compound  space group  theory  volume [A^3/atom]
rhombohedral ScZr<sub>2</sub>NbC<sub>2</sub>N<sub>2</sub>  No. 166  r²SCAN  12